According to r2SCAN, a Zn atom (bonded to 4 O; 3.97 Å from the defect) at an O vacancy holding one H (charge +1; as H on metal; the missing O was bonded to 4 Zn; nearest metals Zn at 1.9 Å, Zn at 1.9 Å, Zn at 2.4 Å, Zn at 3.1 Å and Zn at 3.2 Å) in amorphous In-Zn mixed oxide with a molar In-to-Zn ratio of 1:2 (remark: not checked against measurements; a learned potential made the glass; without the cell's charged background, about 0.2 eV higher per unit of positive charge; with the core hole its sign may differ) has a Zn 1s binding energy shift without final-state effects, relative to the Zn average in the defect-free film of -0.07 eV and a ΔE$_{B}$(Zn 1s, initial state) with respect to the same site in the defect-free cell of -0.01 eV.
At the HSE06 level, a Ga vacancy near the interface of pseudomorphic Al0.5Ga0.5N on GaN(0001) (3.6 Å into the GaN from interface 1, the Ga face, (0001), of GaN against Al0.5Ga0.5N, at a site bonded to 4 N, Fermi level at the VBM of GaN, against α-Ga) (remark: one site in one model; a hybrid's energy for a metal is a doubtful reference; not checked against measurements) shows a formation energy (q = 0) of 7.83 eV, a formation energy (q = -1) of 9.22 eV, a formation energy (q = -2) of 11.03 eV and a formation energy (q = -3) of 13.24 eV.
According to binary-encounter-Bethe (BEB) theory on Hartree-Fock orbitals with an ωB97M-V threshold, gaseous GeCl2(thf) (name: dichloro(tetrahydrofuran)germanium) (remark: this method missed its lab check) has a maximum total electron-impact ionization cross section of 20.4 Å².
According to HSE06 on r2SCAN geometries, MgZnO$_{2}$(Pmc21):Si_Zn 6.25%, 1.3×10²¹ cm⁻³ (ordered alloy, periodic array of neutral dopants, at the undoped r2SCAN lattice, no spin-orbit coupling) (remark: not checked against measurements) has an E$_{V}$(doped) − E$_{V}$(undoped) with the host cores aligned of -0.033 eV, a Bloch character retained by the valence band edge of 85 %, a silicon character of the valence band edge of 0.0 %, an E$_{C}$(doped) − E$_{C}$(undoped) with the host cores aligned of -0.389 eV, a conduction-band-edge spectral weight after doping of 98 % and a silicon character of the conduction band edge of 1.2 %.
According to r2SCAN ΔSCF on r2SCAN+rVV10 geometries, a surface Ni atom (bonded to 4 Si, and to Ti of the adsorbate; 0.1 Å below the adsorbate-free surface's top heavy atom) beside intact adsorbed Ti(OMe)4 on bare NiSi(010), in the setting Pnma, whose b is the shortest axis (coverage 0.89 per nm²) (remark: its lab check passed, but had no case like this; the thin slab distorts; the surface is metastable, as it has a lower form; partly dissociated, with a bond stretched by over 18%) has a Ni 2p3/2 BE shift from the substrate signal of -0.25 eV, a Ni 2p3/2 BE shift from the substrate line (initial-state part only) of -0.28 eV and a final-state term of ΔE$_{B}$(Ni 2p3/2) relative to the substrate peak of 0.03 eV.
At the optB88-vdW//rev-vdW-DF2 level, Hf(N(CH3)2)3Cp adsorbed on Si-terminated HfSi(210) (axes b < c < a) (remark: the same calculation in rev-vdW-DF2 missed its lab check on binding energies) shows a ΔG$_{ads}$ (harmonic approximation, 200 °C, 10 Pa) of -0.09 eV, a ΔG$_{ads}$ (harmonic approximation, 300 °C, 10 Pa) of 0.25 eV and a ΔG$_{ads}$ (harmonic approximation, 400 °C, 10 Pa) of 0.59 eV.
According to LAK ΔSCF on r2SCAN geometries, an O atom (neighbours Ga at 1.90 Å (which has 4 O), Ga at 1.95 Å (5 O), In at 2.07 Å (6 O)) in amorphous In-Ga-Zn oxide (In:Ga:Zn = 3:2:1) (defect-free, quenched sample 3) (remark: not checked against measurements; a learned potential made the glass) has a ΔE$_{B}$(O 1s) with respect to the pristine-film O average of -0.43 eV.
According to r2SCAN, the Σ3 (112)[1-10] symmetric tilt grain boundary in CsCl-type NiAl (pulled along its normal at 0 K with the lateral lattice held, 44-site bicrystal 4.0 Å across at its narrowest with boundaries 13 Å apart, 450 eV cutoff, strain counted from the clean bicrystal's length) has a d(Ni–Ni) of the most-stretched pair at the stress maximum of 3.23 Å, a radius of the largest void at peak stress, measured to the nearest nucleus of 2.0 Å and a greatest lateral slip between neighboring atoms at the critical strain (peak stress) of 0.3 Å.
At the r2SCAN level, an Rh atom inserted into amorphous HfAl$_{2}$O$_{5}$ (Fermi level at mid-gap) (remark: not checked against measurements; a learned potential made the glass) shows an equilibrium charge state of 1 e.
At the DD-r2SCAN level, the P-Ga pair ($\mathrm{P_{N}}$–$\mathrm{Ga_{i}}$) in wurtzite gallium nitride in P6$_{3}$mc, hexagonal (net spin 0 μB at charge +3 and 1 μB at charge +2, in a metastable form at charge +2) (remark: one charge is never the lowest (negative U); such values missed their lab check) shows a lattice relaxation energy in charge state +3, starting from the relaxed structure of charge state +2 of 0.74 eV, a S (q = +3, from the q = +2 geometry) of 19, an energy of the effective phonon mode at charge +3, 1D configuration coordinate for the +3/+2 transition of 35 meV, a lattice relaxation energy in charge state +2, starting from the relaxed structure of charge state +3 of 0.65 eV, a S (q = +2, from the q = +3 geometry) of 17 and an energy of the effective phonon mode at charge +2, 1D configuration coordinate for the +3/+2 transition of 33 meV.
At the r2SCAN+rVV10 level, polar orthorhombic (Pca21) HfO2 with In on 6.25% of the cation sites and compensating vacancies on 1.56% of the O sites ((001) film at -2% biaxial strain, one quasi-random Hf30In2O63 cell, uniform polarization reversal with oxygen crossing the cation planes, through Pbcm) (remark: this method missed its lab check; real films switch at far lower fields) shows a forward-switching intrinsic E$_{c}$, from the steepest gradient of the energy–polarization path of 22.6 MV/cm and an intrinsic coercive field from max. dE/dP along the path, backward switching of 21.6 MV/cm.
According to optB86b-vdW on r2SCAN geometries, Fe incorporated on the N sublattice ($\mathrm{Fe_{N}}$) in hexagonal tantalum nitride (TaN) in P$\bar{6}$m2, hexagonal (rich limits set by the pure elements or spontaneous vacancies, ignoring other compounds) (remark: not checked against measurements; may not be converged with the cell's size) has a defect formation energy of dissolved Fe, Ta-rich chemical potentials, bulk Fe reference of 6.27 eV and a defect formation energy of dissolved Fe, N-rich chemical potentials, bulk Fe reference of 8.94 eV.
According to r2SCAN+rVV10, the reaction Si-O + HBr → Si-Br + H-O of one molecule with one Si-O bond in borophosphosilicate glass with three B and two P to 14 Si (modelled as Si28B6P4O75) (at one 1.62 Å bond picked for a low transition state, with the attacked Si bonded to 4 O, and the leaving O to 2 Si at an angle of 137° to the bond, at the transition state) (remark: the glass is a bond-switching model) has a distance between the attacked Si and the leaving O of 2.03 Å, a Si···Br separation of the attacked centre and the guest molecule's Br of 2.35 Å, a separation of the migrating hydrogen from the molecule-derived bromine of 2.24 Å and an interatomic distance between the departing O and the migrating H of 0.98 Å.
According to r2SCAN, an O atom (bonded to 1 In and 3 Zn; to 2 In and 2 Zn without the defect; 2.72 Å from the defect) at an O vacancy (charge +2; the missing O was bonded to 4 Zn; nearest metals Zn at 1.9 Å, Zn at 2.0 Å, Zn at 2.2 Å, Zn at 2.5 Å and Zn at 3.4 Å) in amorphous InGaZnO_x (In/Ga/Zn molar ratio 1/1/4) (remark: such values missed their lab check; a learned potential made the glass; includes a lasting rearrangement of the glass) has a ¹⁷O quadrupole coupling constant (C_Q) of 2.99 MHz and an asymmetry parameter of the nuclear quadrupole interaction of 0.76.
According to PBEsol on r2SCAN geometries, vacancy-assisted Au migration in trigonal Ni$_{2}$Al$_{3}$ in P$\bar{3}$m1, trigonal (on Al's site, paired with a vacancy of Al) (remark: not checked against measurements; the host rearranges differently round the pair and the lone vacancy; in the lowest pair an atom of Ni has filled the Al vacancy and left its own site empty) has a vacancy–solute binding energy, positive for attraction of 0.36 eV.
At the r2SCAN level, an O atom (bonded to 4 Zn; 3.07 Å from the defect) at an O vacancy with one H 4.2 Å away (charge -1; as H on metal; the missing O was bonded to 1 Ga and 3 Zn; the metals nearest to the vacant site are Zn at 1.4 Å, Zn at 1.4 Å, Zn at 1.6 Å, Zn at 3.4 Å and Zn at 3.4 Å) in amorphous InGaZnO_x (In/Ga/Zn molar ratio 1/3/6) (remark: not checked against measurements; a learned potential made the glass; metals trap two of the electrons, and in HSE06 such forms are almost never as stable as charge +1; without the cell's charged background, about 0.2 eV higher per unit of positive charge; with the core hole its sign may differ) shows an O 1s binding energy shift without final-state effects, relative to the O average in the defect-free film of -0.17 eV and a ΔE$_{B}$(O 1s, initial state) with respect to the same site in the defect-free cell of 0.09 eV.
At the binary-encounter-Bethe (BEB) theory on G0W0 levels//ωB97X-D3(BJ) level, gaseous SeH(NHMe) (name: hydrido(methylamido)selenium) (remark: not checked against measurements) shows an electron-impact TICS at 10 eV of 0.216 Å², an electron-impact TICS at 12 eV of 0.906 Å², an electron-impact TICS at 15 eV of 2.16 Å², an electron-impact TICS at 20 eV of 4.53 Å², an electron-impact TICS at 30 eV of 7.73 Å² and an electron-impact TICS at 50 eV of 10.1 Å².
According to r2SCAN with a full core hole, an O atom (of a hydroxyl; neighbours Ga at 1.92 Å (which has 4 O), In at 2.13 Å (6 O); H at 0.976 Å; 0.98 Å from the defect) at interstitial H (charge +1; as a hydroxyl; nearest metals Ga at 2.5 Å, In at 2.6 Å, Ga at 2.7 Å, Ga at 2.8 Å and In at 3.2 Å) in amorphous In-Ga mixed oxide with a molar In-to-Ga ratio of 1:2 (1 eV broadening, energy scale calibrated to ZnO's measured peak) (remark: not checked against measurements; a learned potential made the glass) has a peak absorption cross section at the oxygen K edge (1st peak out of 2) of 1.46 Mb and an oxygen K-edge photoabsorption cross section at peak 2 of 2 of 0.48 Mb.
According to r2SCAN, an ordered alloy with Ni substituting for 1 of 16 W atoms in tungsten (W) in Im$\bar{3}$m, cubic (neutral W15Ni cell of symmetry Pm-3m, in tension along [100], other stresses relaxed) has a dilatation at 1% applied strain in tension of 0.4 %, a dilatation at 2.5% applied strain in tension of 1.0 %, a dilatation at 5% applied strain in tension of 2.0 %, a dilatation at 7.5% applied strain in tension of 2.8 %, a dilatation at 10% applied strain in tension of 3.5 % and a dilatation at 12.5% applied strain in tension of 3.9 %.
At the ωB97M-V//r2SCAN+rVV10 level, the reaction O-WF5* + N2H4 → O-WF4(NHNH2)* + HF (co-reactant's ligand exchange; following O-H* + WF6 → O-WF5* + HF; the grafted W is bonded to one O of the surface) on hydroxylated α-cristobalite SiO$_{2}$(101) with 4.9 single silanols per nm² (1.63 nm² cell) (remark: r2SCAN+rVV10 missed its lab check on barriers; a higher saddle may lie on the way; a lower path may exist) shows an E$_{a}$ from the adsorbed state of 1.38 eV, a relative energy of the transition state (zero = separated reactants) of 0.40 eV and an activation energy of the reverse reaction starting from the adsorbed products of 0.44 eV.
According to r2SCAN, an O atom (bonded to 3 Ga; 3.61 Å from the defect) at an O vacancy (charge 0; the missing O was bonded to 3 Ga; nearest metals Ga at 1.4 Å, Ga at 1.6 Å, Ga at 2.0 Å, Ga at 2.8 Å and Zn at 3.1 Å) in amorphous Ga-Zn mixed oxide with a molar Ga-to-Zn ratio of 5:1 (remark: such values missed their lab check; a learned potential made the glass) has a ¹⁷O quadrupole coupling constant (C_Q) of 4.32 MHz and an asymmetry parameter of the nuclear quadrupole interaction of 0.41.
According to r2SCAN+rVV10, O$_{2}$ adsorbed on the clean InAs(110) surface (coverage 0.64 per nm², intact) (remark: a bond of the surface opens) has a shortest bond length between an O atom of the adsorbate and an In atom of the surface of 2.15 Å, a shortest bond length between an O atom of the adsorbate and an As atom of the surface of 1.86 Å and a largest change in oxygen-oxygen bond length on adsorption of 0.295 Å.
At the r2SCAN level, In diffusion along the coincidence interface of Ru(0001) with Ti-terminated TiN(111) (matched at 16:13 surface cells, rotated by 13.9°, TiN strained by 0.3% and 0.3%) (remark: this method missed its lab check; an idealized interface) shows a substitutional In energy relative to the most stable In site there of 0.00 eV and a relative stability of the In_Ru–V_Ru pair (energy above the most stable In state there) of 1.34 eV.
At the r2SCAN level, an O atom (bonded to 1 In and 2 Ga at 1.87 to 2.14 Å) in amorphous In-Ga oxide (In:Ga = 1:1) (defect-free, quenched sample 6) (remark: such values missed their lab check; a learned potential made the glass) shows a ¹⁷O quadrupole coupling constant (C_Q) of 5.93 MHz and an asymmetry parameter of the nuclear quadrupole interaction of 0.17.
According to LAK on r2SCAN geometries, an O atom (bonded to 2 In, 1 Ga and 1 Zn; 2.79 Å from the defect) at an O vacancy with one H 3.8 Å away (charge -1; as H on metal; the missing O was bonded to 1 Ga and 2 Zn; the metals nearest to the vacant site are In at 1.6 Å, In at 1.8 Å, Zn at 1.9 Å, Zn at 3.5 Å and In at 3.6 Å) in amorphous InGaZnO_x (In/Ga/Zn molar ratio 5/1/3) (remark: such values missed their lab check; a learned potential made the glass; it may ionize in a larger cell; metals trap two of the electrons, and in HSE06 such forms are almost never as stable as charge +1) has a ¹⁷O quadrupole coupling constant (C_Q) of 3.27 MHz.
At the r2SCAN-D4//ωB97X-D3(BJ) level, the gas-phase dissociative electron attachment e⁻ + BMe2(NiPr2) → BMe2⁻ + NiPr2 (remark: not checked against measurements) shows a 0 K thermochemical threshold energy of 4.83 eV.
At the r2SCAN+rVV10 level, a C atom (bonded to 2 H, C and Al; C-C 1.54 Å, C-Al 1.98 Å) of intact adsorbed AlEt3 on pristine monoclinic ZrO$_{2}$($\bar{1}$11) (coverage 0.75 per nm²) shows an interatomic distance between bonded C and H atoms of 1.10 Å and a vertical distance above the highest heavy atom of the adsorbate-free surface of 2.9 Å.
According to optB88-vdW//rev-vdW-DF2, the reaction MoCp(CO)2(NO)* → Mo(CO)2(NO)* + (Cp)* on Mo(110) precovered with 9.1 CO per nm² (1.75 nm² cell) (remark: the same calculation in rev-vdW-DF2 missed its lab check on clean surfaces' barriers; an adsorbed state may be short-lived; a lower path may have been missed; only an estimate, as no saddle converged) has a barrier height from the adsorbed reactant to the transition state of 4.56 eV.
According to r2SCAN-D4/SMD//B3LYP-D4, the aqueous cleavage of the Si-N bond of Si(OH)3-NHSi(OH)3 (a cluster model of silicon nitride) by two HF (3 further explicit waters, etchant at 1 mol/L, its parts already together, associative path) (remark: this method missed its lab check) has a G$_{rel}$ of the reactant complex (RC) at 25 °C, with the infinitely separated reactants set to zero of 5.3 kJ/mol, a G(TS1) − ΣG(isolated reactants) at 25 °C (Si–F bond formation and 2 H transfers) of 22.1 kJ/mol, a G$_{rel}$ of the intermediate (adduct, 25 °C, separated reactants as reference) of -19.1 kJ/mol, a G(TS2) − G(separated reactants) for the Si–N bond-breaking step at 25 °C of -8.1 kJ/mol and a Gibbs free energy change from the separated reactants to the product complex at 25 °C of -69.9 kJ/mol.
According to HSE06, N on O's site next to Y on Hf's site in HfO2 in Pca21 (in its lowest form at each charge) (remark: the supercell may bias an open shell's anisotropy; not checked against measurements) has a change in defect formation energy at -1.5% volumetric strain under hydrostatic deformation, charge state +1, Fermi level at the VBM of 241 meV, a change in defect formation energy at +1.5% volumetric strain under hydrostatic deformation, charge state +1, Fermi level at the VBM of -239 meV, a formation enthalpy change of the defect in charge state +1 with -2% equibiaxial strain in the (001) plane, Fermi energy at the valence-band edge of 433 meV, a formation enthalpy change of the defect in charge state +1 with +2% equibiaxial strain in the (001) plane, Fermi energy at the valence-band edge of -401 meV, a change in defect formation energy at -1% strain under uniaxial stress along [100], charge state +1, Fermi level at the VBM of 18 meV and a change in defect formation energy at +1% strain under uniaxial stress along [100], charge state +1, Fermi level at the VBM of -19 meV.
At the HSE06 on r2SCAN+rVV10 geometries level, monoclinic (P21/c) Hf0.5Zr0.5O2 with Ba on 3.12% of the cation sites and compensating vacancies on 1.56% of the O sites (clamped to the polar phase's (001) plane at +2% biaxial strain, in its own lowest orientation, one quasi-random Zr16Hf15BaO63 cell) (remark: not checked against measurements) shows a top of the occupied states relative to that of the polar orthorhombic Pca2_1 film, anion-aligned of 0.04 eV and a CBO with respect to the polar Pca21 film, aligned at the anions of 0.21 eV.
According to DD-r2SCAN, the Hf-vacancy pair ($\mathrm{Hf_{Al}}$–$\mathrm{V_{N}}$) in 2H-aluminum nitride (net spin 2 μB at charge 0 and 1 μB at charge -1) (remark: such values missed their lab check) has a vertical emission energy for radiative electron capture at charge state 0 of 1.06 eV, a vertical optical ionization energy, electron to the conduction band, initial charge state -1 of 2.49 eV, a vertical emission energy for radiative hole capture at charge state -1 of 4.15 eV and a vertical photoionisation energy for hole release from charge state 0 of 5.59 eV.